Y5MgCu4 (P4/mmm) was studied in r2SCAN meta-GGA, where its atomic volume equals 22.2 Å^3/atom.